Computed values

tetragonal BaO2 (space group I4/mmm), (001) surface, 6.9 Å film by r2SCAN+rVV10 → ionization energy 4.60 eV
GaO3Sc (space group #161), N_O center, 8.33% N by DFT-PBE → lattice constant a 5.240 Å, lattice constant c 14.04 Å, mean distance from the doped site to its 4 nearest neighbours 2.144 Å, change in volume per atom 1.409 %